First-principles data

Within HISS, NaAg3SiSe4 (space group P-43m) (using the NaAg3TiSe4 cell parameters) is found to have a calculated VBM–CBM gap of 1.70 eV.

Within SOGGA, HgCd4SSe4 (space group R3m) is found to have a heat of formation of -0.45 eV atom⁻¹.

NaBeP (space group P4/nmm) was studied in PBEsol, where its K_0 equals 53 GPa.

Within vdW-DF2, Ba2ScAsS6 (space group Fm-3m) is found to have a heat of formation of -1.58 eV atom⁻¹.

ScAuAg2 (space group P4mm) was studied in r2SCAN+SOC, where its heat of formation equals -0.39 eV atom⁻¹.

NaAlPoTe (space group Ima2) was studied in LDA (remark: doubtful: it includes the strain energy of another functional's geometry), where its heat of formation equals -0.53 eV atom⁻¹.

Cs3RbAu2AsP (space group Pm) was studied in PET-MAD-S 1.6 (machine-learned potential), where its heat of formation equals -0.59 eV atom⁻¹.

Within PBEsol, Sr2GaSi3 (space group Pmm2) is found to have a DOS near E_F (about ±0.2 eV) of 0.417 states/eV per atom, a direction-averaged Drude plasma frequency of 4.401 eV and a ρ_0λ averaged over transport directions of 17.05 10⁻¹⁶ Ω m².

Within rVV10, GeClBr (space group Pnma) is found to have a calculated direct band gap of 2.740 eV.

Within optB86b-vdW, ScZn2In (space group P4/mmm) is found to have a DOS near E_F (about ±0.2 eV) of 0.630 states/eV per atom and a mean carrier speed at the Fermi energy of 5.606 10⁵ m/s.

Ga2B2AsPSb2 (space group C2) was studied in PBEsol, where its Hill-averaged shear modulus G_H equals 60.26 GPa, its Hill-averaged Young's modulus equals 147.1 GPa, its highest zone-center phonon frequency of the computed cell equals 640.1 cm^-1, its formation energy referenced to the I212121 phases of GaBPSb and GaBAsSb equals -3.296 meV/atom, its Poisson's ratio (Hill) equals 0.220 and its theoretical Vickers hardness (H_v, empirical model) equals 9.099 GPa.

Al3GaN2As2 (space group Amm2) was studied in HSE06, where its heat of formation equals -0.52 eV atom⁻¹.

Within r2SCAN, HfRuIrGa (space group F-43m) is found to have a heat of formation of -0.88 eV atom⁻¹.

CoNi2IrAl4 (space group Pmmm) was studied in HSE06, where its heat of formation equals -0.75 eV atom⁻¹.

Within r2SCAN, Cs3RbAs4H4 (space group P1) (at 2 GPa) is found to have a V/N of 24.9 Å^3/atom.

Within r2SCAN, Si3C (space group P3m1) (under 6 GPa) is found to have a V/N of 14.1 Å^3/atom.

Within LDA, antifluorite distrontium silicide (+1.6% biaxial (001) strain at constant perpendicular cell length) is found to have a calculated direct band gap of 0.294 eV.

Within LAK, Sn2S2SeTe (space group P3m1) (using the Zr2S2SeTe cell parameters) is found to have a calculated VBM–CBM gap of 0.00 eV.

TaRuP (space group F-43m) was studied in PET-OMat-S (machine-learned potential), where its heat of formation equals -0.47 eV atom⁻¹.

Sn2Pb3Si3 (space group Cmm2) (+0.5% equibiaxial strain in (001)) was studied in r2SCAN, where its calculated VBM–CBM gap equals 0.00 eV.

ordered SnS0.25Te0.75 (space group C2/m) was studied in LDA (remark: doubtful: the gap is so narrow that the bands may be crossed or inverted), where its calculated direct band gap equals 0.055 eV.

Within MACE-MPA-0 (machine-learned potential), SrCaLa2Pt (space group P4/mmm) is found to have a heat of formation of -0.45 eV atom⁻¹.

Within TM, Sr3PbSe4 (space group P4/mmm) is found to have an electron effective mass of 0.20 m_e.

Within PBEsol, MgBeSi2As4 (space group I-4) is found to have a K_0 of 71 GPa.

Pb4Cd2Se5Te (space group P-3m1) (+1.5% equibiaxial strain in (0001)) was studied in HSE06, where its V/N equals 28.4 Å^3/atom.

Nb2Ni (space group I4/mcm) (+2.4% equibiaxial strain in (100)) was studied in HSE06, where its wavenumber of the lowest-lying optical phonon at the Brillouin zone centre (negative if imaginary) equals 98.47 cm^-1.

Within GFN1-xTB (tight binding), TiMo2Se6 (space group P3m1) (remark: doubtful: it relaxed to a cell whose proportions differ from the given one's by over 8%) is found to have a V/N of 19.8 Å^3/atom.

Within PBEsol, AgGa3As2Se2 (space group P-4m2) (+1.2% equibiaxial strain in (110)) (remark: without LO-TO splitting) is found to have a highest phonon wavenumber at q = 0 (without LO–TO splitting) of 267 cm^-1.

Within r2SCAN, Sc2Pb (space group P6_3/mmc) (using the Sc2Sn cell parameters) (remark: without LO-TO splitting) is found to have a highest phonon wavenumber at q = 0 (without LO–TO splitting) of 236 cm^-1.

Cs2KLa3Te6 (space group C2/m) was studied in r2SCAN, where its harmonic mean of the directional hole effective masses equals 0.534 m_e.

Within PET-OMat-S (machine-learned potential), ordered W0.75Mo0.25C (space group P-6m2) is found to have a V/N of 10.5 Å^3/atom.

Within PET-MAD-S 1.6 (machine-learned potential), MgPd5 (space group Cmmm) (+1.2% equibiaxial strain in (001)) (remark: without LO-TO splitting) is found to have a highest phonon wavenumber at q = 0 (without LO–TO splitting) of 262 cm^-1.